{"formula": "V_O + H near the interface of a-Al2O3 on a-InGa3Zn2O8", "case": "within non-crystalline InGa3Zn2O8, 4.9 Å from interface no. 1", "xc": "DFT-HSE06", "remark": "one site in one model; a metastable level; the glass itself may hold the carrier; the passivant doesn't stay bonded at the defect; this method missed its lab check", "defect level (+2/+1) above EV of a-InGa3Zn2O8 [eV]": 2.36}
{"formula": "V_O + H near the interface of a-HfO2 on a-InGa3Zn2O8", "case": "within non-crystalline InGa3Zn2O8, 1.4 Å from interface no. 1", "xc": "HISS", "remark": "one site in one model; the glass itself may hold the carrier; the passivant doesn't stay bonded at the defect; includes a wider rearrangement of the stack; its depth differs with its charge; the same calculation in HSE06 missed its lab check", "defect level (+3/+1) above EV of a-InGa3Zn2O8 [eV]": 3.72}